| crystal | space group | functional | net spin moment [μB/atom] |
|---|---|---|---|
| InAlSe<sub>3</sub> | No. 36 | r²SCAN+rVV10 | 0.0 |
| TiGa3Si2 | Cmmm | r2SCAN | 0.0 |
| ScMg<sub>3</sub>W<sub>6</sub>Si<sub>8</sub> | No. 1 | PBEsol | 0.0 |
| manganese thiogallate | No. 33 | r2SCAN | 0.0 |
| GaVO4 | P3121 | HSE06 | 0.0 |
| RuPoBr<sub>6</sub> | No. 163 | r²SCAN+rVV10 | 0.0 |
| Pb<sub>2</sub>Ni<sub>2</sub>O<sub>7</sub> | No. 227 | r2SCAN | 0.2 |
| MnBe<sub>3</sub> | No. 25 | r2SCAN | 0.0 |
| YNbF6 | Fm-3m | r2SCAN | 0.0 |
| Co<sub>3</sub>AsP | No. 1 | r²SCAN+rVV10 | 0.0 |
| ferrous metasilicate | No. 61 | r²SCAN+U+rVV10 | 0.0 |
| V10Si3O16 | R-3m | r²SCAN+U | 0.0 |
| MgOs<sub>2</sub>O<sub>6</sub> | No. 150 | HSE06 | 0.0 |
| NbSn<sub>2</sub>Bi | No. 57 | r²SCAN+rVV10 | 0.0 |
| BeGa2SiN4 | Pc | r2SCAN | 0.0 |
| Ba3Lu2Bi2O11 | R-3m | r²SCANh | 0.0 |
| Rb4SiCl3 | I-43m | r2SCAN | 0.0 |
| Ta<sub>3</sub>Mo<sub>3</sub>C | No. 11 | r2SCAN | 0.0 |
| tantalum dinitride | No. 63 | r2SCAN | 0.0 |
| SrCu<sub>2</sub>RhN<sub>3</sub> | No. 129 | r2SCAN | 0.0 |
| CaMgCo<sub>2</sub>Cu<sub>2</sub> | No. 44 | r2SCAN | 0.0 |
| RbSnSb | No. 186 | r2SCAN | 0.0 |
| V<sub>3</sub>SiO<sub>6</sub> | No. 141 | r²SCAN+U | 0.0 |
| GeAs2Se5 | P21/c | r²SCAN+rVV10 | 0.0 |